DFT results

At the r2SCAN on HSE06 geometries level, N(B) in cubic BN [F-43m] (charge -1, spin 1/2, about Cs symmetry, nucleus: N with 2 N at 1.43 Å, part of the defect, 1.9 Å from the atom with the most spin) shows a quadrupole coupling eQVzz/h of ¹⁴N of -8.65 MHz and a net spin on the atom (in its Voronoi cell) of 0.406 electrons. According to r2SCAN on HSE06 geometries, the (Ga(Al)–N(i)) defect complex in 2H-AlN (charge +2, spin 1/2, about C1 symmetry, nucleus: N with 1 N at 1.18 Å and 2 Al at 1.95 to 2.00 Å, part of the defect, 1.18 Å from the atom with the most spin) has a quadrupole coupling eQVzz/h of ¹⁴N of 4.22 MHz and a net spin on the atom (in its Voronoi cell) of 0.257 electrons.